{"compound": "the reaction N2H4* → NH2NH* + H* on Rh(111) precovered with 1.3 hfac per nm²", "system": "1.57 nm² cell, hfac: hexafluoroacetylacetonate", "method": "harmonic transition-state theory on optB88-vdW//rev-vdW-DF2", "remark": "the same calculation in rev-vdW-DF2 missed its lab check on clean surfaces' barriers", "log10 of the forward rate constant in s⁻¹ (200 °C)": 3.6, "log10 of the forward rate constant in s⁻¹ (300 °C)": 5.3, "log10 of the forward rate constant in s⁻¹ (400 °C)": 6.5, "log10 of the backward rate constant in s⁻¹ (300 °C, per site at unit coverages)": 3.6}
{"compound": "surface reaction H2O(ads) + F(ads) → HF(ads) + OH(ads) on Ir(211) bearing 12.8 preadsorbed F per nm²", "system": "A = 1.09 nm²", "method": "harmonic transition-state theory on RPBE//rev-vdW-DF2", "remark": "the layer rearranges into a higher form than its reference, and a lower one may exist", "log10 of the forward rate constant in s⁻¹ (200 °C, per site at unit coverages)": -1.7, "log10 of the forward rate constant in s⁻¹ (300 °C, per site at unit coverages)": 0.9, "log10 of the forward rate constant in s⁻¹ (400 °C, per site at unit coverages)": 2.7}
{"compound": "reaction Ru(tmm)(CO)3* → Ru(CO)3* + tmm* on Ru(10-15) precovered with 8.9 CO per nm²", "system": "1.69 nm² cell, tmm: trimethylenemethane", "method": "harmonic transition-state theory on RPBE//rev-vdW-DF2", "remark": "an adsorbed state may be short-lived; the saddle has no imaginary mode on a rigid slab; may be too fast, as any rise to the separated fragments isn't counted; the reactant is unbound in this method, so this means little", "log10 of the forward rate constant in s⁻¹ (200 °C)": 7.0, "log10 of the forward rate constant in s⁻¹ (300 °C)": 8.2, "log10 of the forward rate constant in s⁻¹ (400 °C)": 8.9}
{"compound": "Mo((CH3)3CN)2(N(CH3)2)2* → Mo(CH3C(CH2)(CH3)N)((CH3)3CN)(N(CH3)2)2* + H* step on Mo(321) with a preadsorbed CH3 layer of 5.4 nm⁻²", "system": "A = 1.67 nm²", "method": "harmonic transition-state theory on r2SCAN+rVV10//rev-vdW-DF2", "remark": "the same calculation in rev-vdW-DF2 missed its lab check on clean surfaces' barriers; the layer rearranges into a higher form than its reference, and a lower one may exist; an adsorbed state may be short-lived; the search may have missed a lower arrangement of the layer; may be too fast, as any rise to the separated fragments isn't counted", "log10 of the forward rate constant in s⁻¹ (200 °C)": 8.4, "log10 of the forward rate constant in s⁻¹ (300 °C)": 9.2, "log10 of the forward rate constant in s⁻¹ (400 °C)": 9.7}
{"compound": "reaction Al(EtCp)(CH3)2* → Al(CH3)2* + (EtCp)* on Al-terminated NiAl(100)", "method": "harmonic transition-state theory on r2SCAN+rVV10//rev-vdW-DF2", "remark": "the same calculation in rev-vdW-DF2 missed its lab check on barriers; an adsorbate's ring lies on the surface, and has nearly left its metal; no saddle, as the path falls straight to the products", "log10 of the forward rate constant in s⁻¹ (200 °C)": 12.8, "log10 of the forward rate constant in s⁻¹ (300 °C)": 13.1, "log10 of the forward rate constant in s⁻¹ (400 °C)": 13.1}